Simulation summary

compound & case & method & remark & mean coordination bond length ⟨Ru–O(carboxyl)⟩ [Å] & average ruthenium–water bond length [Å] & n_HB donated to outer-shell waters & number of solute–outer water hydrogen bonds with the solute as acceptor \\
\hline
[Ru(C2H3O2)(H2O)5]2+ cation in aqueous media & octahedral, doublet, ligand bound by 1 carboxyl O; ligand, in any protonation state: acetate & B3LYP-D4/C-PCM with 12 explicit outer waters & a structure keeps a stray imaginary mode & 2.035 & 2.065 & 9 & 4 \\